r2SCAN gives ZnBa2B2S6 (C2/m) a hole mass (along b) of 0.41 m_e, a hole mass (at 4° from a) of 0.87 m_e and a hole mass (at 4° from the normal to the ab plane) of 19 m_e.
r2SCAN+U gives Li3VCl6 (C2) a hole mass (along b) of 3.7 m_e, a hole mass (at 8° from a) of 3.9 m_e and a hole mass (at 8° from the normal to the ab plane) of 11 m_e.
r2SCAN+rVV10 predicts that ordered GaI0.8Br0.2 (I4) has a hole mass (in the ab plane) of 0.27 m_e and a hole mass (along c) of 0.26 m_e.
r2SCAN+rVV10 gives CuAsBrCl6 (P1) a hole mass (at 19° from [101]) of 3.5 m_e, a hole mass (at 12° from [1−1−1]) of 7.8 m_e and a hole mass (at 12° from the normal to the ac plane) of 11 m_e.
r2SCAN+rVV10 predicts that Tl2Sn(BO3)2 (R-3m) has a hole mass (in the ab plane) of 1.4 m_e.
r2SCAN+rVV10 gives CaBaGeSe4 (P21/m) a hole mass (along b) of 0.27 m_e, a hole mass (at 22° from [101]) of 2.4 m_e and a hole mass (at 8° from [10−1]) of 3.5 m_e.
r2SCAN predicts that AmSb3O9 (Cmcm) has a hole mass (along c) of 15 m_e.
r2SCAN+rVV10 predicts that ZrRb2Te3 (P21/c) has a hole mass (along c) of 0.39 m_e, a hole mass (along b) of 2.8 m_e and a hole mass (normal to the bc plane) of 8.7 m_e.
r2SCAN+U gives rutile-type MnF2 a hole mass (in the ab plane) of 20 m_e and a hole mass (along c) of 1.6 m_e.
r2SCAN predicts that SrNaBO3 (P21/c) has a hole mass (along a) of 2.2 m_e and a hole mass (along b) of 2.6 m_e.
r2SCAN+U+rVV10 predicts that Mn2NiCl6 (C2/m) has a hole mass (along b) of 1.6 m_e and a hole mass (along c) of 9.1 m_e.
r2SCAN+U predicts that perovskite VTmO3 has a hole mass (along a) of 3.1 m_e, a hole mass (along c) of 10 m_e and a hole mass (along b) of 12 m_e.